Simulation summary

Calculations on GeSiO4 [Immm] with LDA (remark: doubtful: it includes the strain energy of another functional's geometry) yield a total energy with respect to the P-421m-ordered phase of 3.489 meV per atom.